Simulation summary

1. (110)-oriented germanium in which every top surface atom carries one H atom, etch step (*Ge)(*GeH)2Ge(NH2) + HF(g) → (*Ge)(*GeH)GeF(NH2) + *GeH2 (HF breaking the Ge-Ge chain bond), simulation box with 1.36 nm² in-plane area: r2SCAN+rVV10 interatomic distance between the newly bonded Ge and F atoms in the product 1.79 angstrom, interatomic distance between the newly bonded Ge and H atoms in the product 1.54 angstrom